First-principles data

| Crystal | Symmetry | Theory | Cell volume per atom [Å³ per atom] |
|---|---|---|---|
| ZrPtPd₂ | P4/mmm | r²SCAN | 16.1 |
| NbNi₈ | I4/mmm | r²SCAN | 11.2 |